Simulation summary

When a free-standing (100) film of 6 cation layers cut from polar orthorhombic (Pca21) Hf0.5Zr0.5O2 (polar axis c, Hf and Zr in alternate planes, with 1 NH3 taken up on each face per 26 Å² cell) is calculated with LDA on r2SCAN+rVV10 geometries (remark: not checked against measurements; sensitive to the arrangement of H), the electron potential energy in vacuum outside the positive polar surface minus that outside the negative one is -0.20 eV.
When SiCl2 adsorbed on Si-terminated tetragonal MoSi2(112) precovered with 3.2 CH per nm² (surface cell area 1.24 nm²) is calculated with rev-vdW-DF2 (remark: the surface itself rearranges), the q_Bader(ads) is -0.25 e, the adsorption-induced work function change is 0.53 eV and the largest harmonic frequency of the adsorbed species is 499 cm-1.
When wurtzite GaN with Li on 4.17% of the cation sites and Zr on 8.33% of the cation sites (stress-free, one quasi-random Ga42Zr4Li2N48 cell) is calculated with LDA (remark: not checked against measurements), the basal-plane static dielectric constant at fixed strain is 10.50 and the ε∥(0) for E ∥ c at fixed strain is 12.17.
When bond cleavage in Ta(NH)I2* yielding TaNI2* + H* on ε-TaN(10-11) terminated by N atoms is calculated with rev-vdW-DF2 (remark: this method missed its lab check), the activation energy from the adsorbed reactant is 1.02 eV.
When an O atom (bonded to 1 In, 1 Ga and 1 Zn at 1.85 to 2.09 Å) in amorphous In-Ga-Zn oxide (In:Ga:Zn = 1:2:1) (defect-free, quenched sample 2) is calculated with r2SCAN (remark: such values missed their lab check; a learned potential made the glass), the ¹⁷O quadrupolar coupling constant C_Q is 5.07 MHz and the EFG asymmetry parameter η is 0.54.
We ran TASK on an O dangling bond with two Hf back bonds close to the interface of amorphous HfO2 on monolayer WS2 (at a depth of 1.4 Å in amorphous HfO2 from interface 2) (remark: one site in one model; one charge is only metastable; the same calculation in HSE06 missed its lab check) and found that its CTL (0/-1) referenced to the VBM of single-layer WS2 is -0.34 eV.
We ran rev-vdW-DF2 on a cluster of 5 Ir atoms on α-cristobalite SiO2(101) with 4.9 surface F per nm² (lowest-energy structure found, unreacted with the surface) (remark: the same calculation in r2SCAN+rVV10 missed its lab check) and found that its energy per atom relative to the bulk metal is 3.57 eV and its energy released per atom on forming the adsorbed cluster from free gas-phase atoms (positive if exothermic) is 4.14 eV.
We ran PBEsol (partly with r2SCAN force constants) + T-matrix and Boltzmann transport on Fe_i in cubic boron arsenide (F-43m, #216) (1×10^20 uncharged defects per cm³, each with 2 unpaired electrons) (remark: the same calculation in r2SCAN missed its lab check; leaves out scattering by the defect's spin or reorientation; from a small supercell, whose images affect the defect strongly) and found that its lattice thermal conductivity κL at 300 K for a boundary mean free path of 20 nm is 16.8 W/m-K, its lattice thermal conductivity κL at 300 K for a boundary mean free path of 100 nm is 41.2 W/m-K and its lattice thermal conductivity κL at 300 K for a boundary mean free path of 1000 nm is 80.8 W/m-K.